DFT results

ZrS2, sheet, -1.5% uniaxial strain along a shortest lattice vector by DFT-LDA => mean nearest-neighbor separation 2.520 Å, geometric thickness (center to center of the outermost atoms) 2.901 Å, smallest first-neighbour distance of zirconium 2.520 Å, d_max from Zr to its first coordination shell 2.531 Å, in-plane transverse strain 0.281 %
Co2Pd (P-3m1), -3% biaxial strain in the (0001) plane, other dimensions held by DFT (PBEsol) => mean nearest-neighbor separation 2.415 Å, smallest first-neighbour distance of palladium 2.510 Å, d_max from Pd to its first coordination shell 2.606 Å
cubic NaAu₂ (Fd-3m), in the unit cell of Au₂Pb by r2SCAN meta-GGA => mean nearest-neighbor separation 3.008 Å, average distance from the Na site to its 16 nearest neighbors 3.372 Å
rhombohedral Pd₄Fe (R-3m), in the unit cell of FeCu₄ by DFT (PBE) => mean nearest-neighbor separation 2.508 Å, average distance from the Pd site to its 12 nearest neighbors 2.578 Å
monoclinic SnSi₂CGe₂ (Cm), +2.25% [001]/[010] shear strain by DFT (PBE) => mean nearest-neighbor separation 2.147 Å, smallest first-neighbour distance of tin 2.259 Å, d_max from Sn to its first coordination shell 2.259 Å
hexagonal AlMo₄C₃ (P6₃/mmc), +3% uniaxial deformation along [11-20], cell otherwise fixed by r2SCAN meta-GGA => mean nearest-neighbor separation 2.211 Å, smallest first-neighbour distance of carbon 2.053 Å, d_max from C to its first coordination shell 2.262 Å
Re₂Se₂STe, free-standing 2D crystal by DFT (PBEsol) => mean nearest-neighbor separation 2.466 Å, geometric thickness (center to center of the outermost atoms) 3.536 Å, unit-cell edge length a 3.134 Å, b 5.936 Å, average distance from the Re site to its 6 nearest neighbors 2.542 Å
trigonal NiCo₂Si₆ (P-3m1), (11-20) plane strained biaxially by +2.4%, remaining dimensions unchanged by DFT (PBE) => mean nearest-neighbor separation 2.341 Å, smallest first-neighbour distance of silicon 2.329 Å, d_max from Si to its first coordination shell 2.768 Å
hexagonal Na₆SbBi (P-6m2), in the unit cell of Na₆AsBi by DFT (PBE) => mean nearest-neighbor separation 3.079 Å, average distance from the Sb site to its 11 nearest neighbors 3.267 Å
monoclinic MnCrP₂S₆ (C2), (001) plane strained biaxially by +1.5%, remaining dimensions unchanged by rev-vdW-DF2 => mean nearest-neighbor separation 2.164 Å, smallest first-neighbour distance of phosphorus 2.081 Å, d_max from P to its first coordination shell 2.198 Å
tetragonal NaSb (P4/mmm), in the unit cell of NaBi by DFT (PBE) => mean nearest-neighbor separation 3.443 Å, average distance from the Sb site to its 12 nearest neighbors 3.453 Å
hexagonal SnSiC₂ (P6₃mc), (0001) plane strained biaxially by -2.4%, remaining dimensions unchanged by DFT (PBE) => mean nearest-neighbor separation 1.940 Å, smallest first-neighbour distance of silicon 1.852 Å, d_max from Si to its first coordination shell 1.971 Å
hexagonal Li₆CS (P-6m2), (0001) plane strained biaxially by +3%, remaining dimensions unchanged by DFT (PBEsol) (remark: doubtful) => mean nearest-neighbor separation 2.197 Å, smallest first-neighbour distance of carbon 2.064 Å, d_max from C to its first coordination shell 2.595 Å
KSn3P3 (Pnma), -3.6% uniaxial strain along [010], other dimensions held by DFT (PBE) => mean nearest-neighbor separation 2.661 Å, smallest first-neighbour distance of potassium 3.288 Å, d_max from K to its first coordination shell 3.448 Å
rhombohedral LuRbSe₂ (R-3m), +4.5% [11-20]/[1-100] shear strain by DFT (PBE) => mean nearest-neighbor separation 2.964 Å, smallest first-neighbour distance of lutetium 2.819 Å, d_max from Lu to its first coordination shell 2.883 Å
cubic NbAlPbLaO₆ (F-43m), (001) plane strained biaxially by -4.5%, remaining dimensions unchanged by r2SCAN meta-GGA => mean nearest-neighbor separation 2.005 Å, smallest first-neighbour distance of aluminum 1.799 Å, d_max from Al to its first coordination shell 1.899 Å
Heusler Zn₂AgAu, in the unit cell of AuCuZn₂ by DFT (PBE) => mean nearest-neighbor separation 2.669 Å, average distance from the Ag site to its 8 nearest neighbors 2.669 Å
Cu3Zn2Al5 (Cm), +2.4% uniaxial strain along [001], other dimensions held by DFT (PBEsol) => mean nearest-neighbor separation 2.495 Å, smallest first-neighbour distance of zinc 2.491 Å, d_max from Zn to its first coordination shell 2.832 Å
Bi₂SeTe₂, free-standing 2D crystal by DFT (PBE) => mean nearest-neighbor separation 3.074 Å, geometric thickness (center to center of the outermost atoms) 7.277 Å, unit-cell edge length a 4.332 Å, average distance from the Bi site to its 6 nearest neighbors 3.093 Å
Si3Ge3N8 (Pm), +1% biaxial strain in the (001) plane, other dimensions held by DFT (PBE) => mean nearest-neighbor separation 1.781 Å, smallest first-neighbour distance of germanium 1.834 Å, d_max from Ge to its first coordination shell 1.881 Å
monoclinic Ti₇HfSi₈ (Pm), (001) plane strained biaxially by -4.5%, remaining dimensions unchanged by DFT (PBEsol) => mean nearest-neighbor separation 2.390 Å, smallest first-neighbour distance of titanium 2.442 Å, d_max from Ti to its first coordination shell 2.740 Å
hexagonal Mo₂WN₃ (P-6m2), -3% uniaxial deformation along [0001], cell otherwise fixed by DFT (PBEsol) => mean nearest-neighbor separation 2.130 Å, smallest first-neighbour distance of molybdenum 2.124 Å, d_max from Mo to its first coordination shell 2.146 Å
cubic Pb₃La (Pm-3m), in the unit cell of LaIn₃ by DFT (PBEsol) => mean nearest-neighbor separation 3.327 Å, average distance from the Pb site to its 12 nearest neighbors 3.327 Å
NbO2, sheet, +0.5% biaxial strain in its plane by DFT (PBE) => mean nearest-neighbor separation 2.088 Å, geometric thickness (center to center of the outermost atoms) 2.348 Å, smallest first-neighbour distance of niobium 2.088 Å, d_max from Nb to its first coordination shell 2.088 Å